With DFT-HSE06, we obtain for tetragonal BaAc2S4 (I-42d) a computed smallest direct gap of 3.35 eV and a computed band gap in the presence of spin-orbit coupling of 3.24 eV.
With DFT-HSE06, we obtain for BaSrGaTaO6 (F-43m) a computed smallest direct gap of 5.55 eV and a computed band gap in the presence of spin-orbit coupling of 5.45 eV.
With DFT-HSE06, we obtain for tetragonal La3Si6N11 (P4bm) a computed smallest direct gap of 4.35 eV, a computed band gap in the presence of spin-orbit coupling of 4.35 eV, a volumetric mass density of 4.89 g/cm3 and an E_compound − E_competing phases of -35 meV per atom.
With DFT-HSE06, we obtain for hexagonal Ca2CuGa2As3 (P-6m2) a computed smallest direct gap of 0.64 eV.
With DFT-HSE06, we obtain for monoclinic ordered Ga0.5Al0.5IrTe4 (Cm) a computed smallest direct gap of 0.73 eV.
With DFT-HSE06, we obtain for hexagonal CsRbPt (P63/mmc) a computed smallest direct gap of 2.52 eV.
With optB86b-vdW, we obtain for Bi5SbO8(NO3)4 (P2) a computed smallest direct gap of 2.22 eV.
With DFT-HSE06, we obtain for triclinic V2Si4O13 (P1) a computed smallest direct gap of 4.98 eV.